First-principles data

[r2SCAN+rVV10 on rev-vdW-DF2 geometries] (0001) face of bare cobalt, ordered monolayer of the phosphonic acid C8H19O3P (R-PO(OH)2 → RPO3H* + ½ H2, R = octyl), molecules packed at 4.76 per nm², 1 to a cell (remark: not checked against measurements; uncertain by about 0.2 μB): adsorbate-induced shift in the spin moment of the FM slab = 0.3 μB per molecule